Calculated properties

| Crystal | Case | Theory | Remark | Common logarithm of the high-pressure limiting rate coefficient in cm³ molecule⁻¹ s⁻¹ at 100 °C | Common logarithm of the high-pressure limiting rate coefficient in cm³ molecule⁻¹ s⁻¹ at 200 °C | Common logarithm of the high-pressure limiting rate coefficient in cm³ molecule⁻¹ s⁻¹ at 300 °C | Common logarithm of the high-pressure limiting rate coefficient in cm³ molecule⁻¹ s⁻¹ at 400 °C |
|---|---|---|---|---|---|---|---|
| the gas-phase abstraction Ni(Me-amd)2 + H → Ni(CH3NC(CH3)NCH2)(Me-amd) + H2 | Me-amd: N,N'-dimethylacetamidinate | transition-state theory with Eckart tunneling on r2SCAN-D4//ωB97X-D3(BJ) | not checked against measurements; spin-contaminated | -8.7 | -8.6 | -8.6 | -8.5 |
| gas-phase abstraction Rh(MeCp)(chd) + Br → Rh(cyclo[CH2CHCHCHCHCH])(MeCp) + HBr | chd: 1,3-cyclohexadiene | transition-state theory with Eckart tunneling on ωB97M-V//ωB97X-D3(BJ) | not checked against measurements; overstated, as the saddle lies below the reactants | -11.6 | -11.8 | -11.8 | -11.8 |
| gas-phase protonolysis of (EtCp)Rh(CO)2 by HCOOH, giving Rh(HCOO)(CO)$_2$ and EtCpH | EtCpH: 1-ethylcyclopentadiene | transition-state theory with Eckart tunneling on ωB97M-V//ωB97X-D3(BJ) | this method missed its lab check on rates; part of the path wasn't followed, so the barrier may be higher | -28.3 | -25.6 | -23.8 | -22.5 |
| gas-phase conversion of NbClF$_4$ to NbCl$_2$F$_3$ via protonolysis by HCl with release of HF | - | transition-state theory with Eckart tunneling on PW6B95-D3(BJ)//ωB97X-D3(BJ) | the same calculation in ωB97M-V missed its lab check on rates | -17.9 | -16.9 | -16.3 | -15.8 |
| gas-phase conversion of MoCl$_3$I$_2$ to MoCl$_2$I$_3$ via protonolysis by HI with release of HCl | - | transition-state theory with Eckart tunneling on ωB97M-V//ωB97X-D3(BJ) | this method missed its lab check on rates | -19.4 | -18.3 | -17.5 | -16.9 |
| gas-phase conversion of Ta(NH$_2$)Cl$_4$ to Ta(NH$_2$)$_2$Cl$_3$ via protonolysis by NH$_3$ with release of HCl | - | transition-state theory with Eckart tunneling on PW6B95-D3(BJ)//ωB97X-D3(BJ) | the same calculation in ωB97M-V missed its lab check on rates | -20.8 | -19.2 | -18.1 | -17.3 |
| gas-phase abstraction reaction of SnCl$_2$ with CH$_3$ to give SnCl and CH$_3$Cl | - | transition-state theory with Eckart tunneling on ωB97M-V//ωB97X-D3(BJ) | - | -23.2 | -21.0 | -19.5 | -18.4 |
| gas-phase conversion of Si(OCH$_3$)$_3$(OH) to Si(OCH$_3$)$_2$(OH)$_2$ via protonolysis by H$_2$O with release of CH$_3$OH | - | transition-state theory with Eckart tunneling on PBE0-D3(BJ)//ωB97X-D3(BJ) | the same calculation in ωB97M-V missed its lab check on rates | -26.2 | -23.8 | -22.2 | -21.0 |